[PBEsol] carbon at a Σ7 (321)[-111] symmetrical tilt grain boundary in face-centered cubic copper, solute concentration per unit boundary area: 1.05 nm⁻² (remark: the same calculation in r2SCAN missed its lab check): impurity segregation energy at its preferred segregation site, relative to its preferred site in bulk copper (negative if bound) = -0.74 eV